- bare GaAs(110) surface, reaction AsH2C(CH3)3(g) → AsHC(CH3)3* + H* (dissociative adsorption; AsHC(CH3)3 goes to the Ga atom and H to the As atom) at two top atoms that face each other across a trough (bare Ga and bare As), periodic surface cell, 1.35 nm²: RPBE//r2SCAN+rVV10 (remark: not checked against measurements) energy of adsorption before reaction, with negative values for bound states -0.07 eV, energy of the product relative to the separated reactants 0.38 eV
- short-circuited IrAl(001)/wz-Ga0.67Sc0.33N(0001)/IrAl(001) heterostructure with each electrode terminated by its Ir plane, film of 8 cation planes, ordered alloy, rarer cation arranged in zigzag chains, IrAl in the CsCl structure strained in-plane to the film, abrupt interfaces and a single domain, plane 1 at the interface P points away from: r2SCAN+rVV10 (remark: not checked against measurements) layer-resolved density of states at E_F for cation layer 1 0.033 per eV per cation, layer-resolved density of states at E_F for cation layer 2 0.0031 per eV per cation, layer-resolved density of states at E_F for cation layer 3 0.00051 per eV per cation, layer-resolved density of states at E_F for cation layer 4 0.00011 per eV per cation, layer-resolved density of states at E_F for cation layer 5 0.00028 per eV per cation, layer-resolved density of states at E_F for cation layer 6 0.0033 per eV per cation
- a-InGaZnO (In:Ga:Zn = 1:2:1), Zn atom (bonded to 4 O; 3.70 Å from the defect) at interstitial H (charge -1; as H on metal; nearest metals Ga at 1.5 Å, Zn at 2.3 Å, Ga at 3.1 Å, Ga at 3.2 Å and Ga at 3.2 Å): HSE06 on r2SCAN geometries (remark: such values missed their lab check; a learned potential made the glass; usually not the lowest form at this charge) ⁶⁷Zn C_Q 19.9 MHz
- a-InGaZnO (In:Ga:Zn = 2:1:2), O atom (bonded to 1 In, 1 Ga and 1 Zn; to 2 In, 1 Ga and 1 Zn without the defect; 2.79 Å from the defect) at an O vacancy holding one H (charge +1; as H on metal; the missing O was bonded to 2 In and 1 Zn; nearest metals In at 2.1 Å, Zn at 2.5 Å, Zn at 2.6 Å, In at 2.7 Å and Zn at 3.2 Å): r2SCAN meta-GGA (remark: such values missed their lab check; a learned potential made the glass) electric quadrupole coupling constant C_Q of the O-17 nucleus 4.81 MHz, electric-field-gradient (EFG) asymmetry η 0.66
- zincblende ZnS (space group F-43m), vanadium-on-Zn substitution, total magnetization (μB): 2 for q = +1, 3 for q = 0: HISS (remark: from an extrapolated curve; such barriers missed their lab check, and real ones can be far lower) classical barrier for electron capture at charge state +1 (configuration-coordinate diagram) 1.21 eV
- intermediate structure in the gas-phase conversion of Ru(CH2CHCH2)2 and N2H4 into Ru(CH2CHCH2)2(NH2)2 by oxidative addition, S = 0, new bonds formed and old bonds not yet broken: ωB97X-D3(BJ) S − ΣS(free reactants) at 298 K, 1 bar -179.7 J/(mol K), net Hirshfeld charge on the first reactant moiety -0.35 e
- amorphous In-Zn mixed oxide with a molar In-to-Zn ratio of 2:1, Zn atom (bonded to 4 O; 3.20 Å from the defect) at interstitial H (charge -1; as a hydroxyl; nearest metals In at 2.6 Å, In at 2.8 Å, In at 2.8 Å, In at 2.8 Å and In at 3.2 Å): LAK on r2SCAN geometries (remark: such values missed their lab check; a learned potential made the glass; it may ionize in a larger cell; metals trap two of the electrons, and in HSE06 such forms are almost never as stable as charge +1; includes a lasting rearrangement of the glass) ⁶⁷Zn C_Q -15.4 MHz
- Zn2SnO4 (P4122) with 25% of the Sn sites occupied by Sb (3.1×10²¹ cm⁻³), neutral dopants arranged periodically, fixed undoped r2SCAN cell, without spin-orbit interaction: LAK on r2SCAN geometries (remark: not checked against measurements) doping-induced valence band edge shift (aligned at the host cores) -0.090 eV, spectral weight P_Km(k) of the valence band edge state 99 %, Sb-projected weight of the valence-band edge 0.2 %, CBM shift upon doping, with host-core alignment -0.326 eV, conduction-band-edge spectral weight after doping 96 %, Sb character at the bottom of the conduction band 13 %
- a-InGaZnO (In:Ga:Zn = 2:1:3), In atom (bonded to 6 O at 2.10 to 2.30 Å), pristine structure from quench run 5: r2SCAN with semicore states (remark: such values missed their lab check, which had only other elements; a learned potential made the glass) ¹¹⁵In quadrupole coupling C_Q (eQV_zz/h) -187 MHz
- gaseous Cu(MeCp)2, name: bis(methylcyclopentadienyl)copper: G0W0@ωB97X-D3(BJ)//ωB97X-D3(BJ) (remark: not checked against measurements) negative of the energy of occupied level 25 relative to vacuum, counted from the highest, degenerate levels grouped 13.3 eV, negative of the energy of occupied level 26 relative to vacuum, counted from the highest, degenerate levels grouped 13.8 eV, negative of the energy of occupied level 27 relative to vacuum, counted from the highest, degenerate levels grouped 14.2 eV, negative of the energy of occupied level 28 relative to vacuum, counted from the highest, degenerate levels grouped 14.5 eV, negative of the energy of occupied level 29 relative to vacuum, counted from the highest, degenerate levels grouped 14.7 eV, negative of the energy of occupied level 30 relative to vacuum, counted from the highest, degenerate levels grouped 16.5 eV
- near-interface trivalent silicon (two Si back bonds, one O back bond), HfO2 on Si(001), 0.6 Å into the Si from interface 2, the lower (001) face of Si against HfO2, total charge 0, reaction: Si-H + H2O → Si-OH + H2: HSE06 + transition-state theory with a kT/h prefactor (remark: one path at one site in one model; more than one step, with one saddle converged; not checked against measurements) lg(k_f/s⁻¹), ZPE-corrected, at 125 °C -7.2, lg(k_f/s⁻¹), ZPE-corrected, at 400 °C 1.3, log10 of the reverse-reaction rate per second with zero-point vibrational energy correction, 125 °C -18.8, log10 of the reverse-reaction rate per second with zero-point vibrational energy correction, 400 °C -5.6
- amorphous In-Ga mixed oxide with a molar In-to-Ga ratio of 1:2, O atom (bonded to 3 Ga; 2.57 Å from the defect) at interstitial H (charge -1; as H on metal; nearest metals Ga at 1.8 Å, In at 2.0 Å, In at 2.1 Å, Ga at 3.0 Å and Ga at 3.6 Å): r2SCAN meta-GGA (remark: such values missed their lab check; a learned potential made the glass; usually not the lowest form at this charge) electric quadrupole coupling constant C_Q of the O-17 nucleus 4.88 MHz, electric-field-gradient (EFG) asymmetry η 0.08
- unmodified tantalum (110), ordered monolayer of the amine C10H6F17N (R-NH2 → RNH2*, R = 1H,1H,2H,2H-perfluorodecyl), grafting density 3.72 molecules/nm², 2 per simulation cell: optB88-vdW on rev-vdW-DF2 geometries (remark: not checked against measurements) average reaction energy per adsorbate (uncoated surface and gas as reference, negative = favourable) -2.20 eV
- TiSi2 (space group Cmcm), C49 structure, axes a < c < b, uniaxial tension along [001], other stresses relaxed: r2SCAN meta-GGA minimum phonon frequency over q-points commensurate with a small supercell at a tensile strain of 10% (excluding acoustic modes at Γ, imaginary given as negative) 3.37 THz, minimum phonon frequency over q-points commensurate with a small supercell at a tensile strain of 12.5% (excluding acoustic modes at Γ, imaginary given as negative) 2.36 THz
- glassy MgAl2O4, one Ne atom, at one cell's bottleneck, in a ring of 2 Al, 2 Mg and 4 O atoms, centred 1.2 Å from the nearest atom of the undisturbed glass, closest contact Ne to Mg 1.93 Å: r2SCAN+rVV10 (remark: not checked against measurements; a learned potential made the glass; bonds of the glass change) overall permeation barrier along the optimal minimum-energy path (MEP) through the glass, referenced to the isolated gas species 2.38 eV, energy barrier for diffusion along the easiest path through the glass (highest point minus lowest-energy site) 2.12 eV, ΔZPE (permeation barrier) 0.05 eV
- single Cl atom inserted into amorphous Ru80P20, in one cell, at the highest saddle of the easiest endless path, with nearby atoms Ru 2.20, Ru 2.24, Ru 2.24, Ru 2.27, Ru 2.29, Ru 2.74 Å away, without zero-point energy: RPBE on rescaled r2SCAN geometries (remark: not checked against measurements; for H in metallic glasses such barriers are mostly above the measured ones; a learned potential made the glass) permeation activation energy (per atom, referenced to gas-phase Cl2) 4.45 eV